Calculated properties

MoO₂(OH)₂ in No. 42 was studied in r2SCAN meta-GGA, where its magnetic moment equals 0.00 μ_B/atom.